[GGA-PBEsol] AlB2-type YB2: mass density = 5.173 g cm⁻³, ⟨dNN⟩ = 2.156 Å, lattice parameter along the a axis = 3.273 Å, unit-cell parameter c = 3.823 Å, average nearest-neighbor distance at the 12-coordinate Y site = 2.688 Å [measured: density = 5.05 g/cm³ (AlB2 type, calculated from lattice parameters), a = 3.3 Å (AlB2 type)]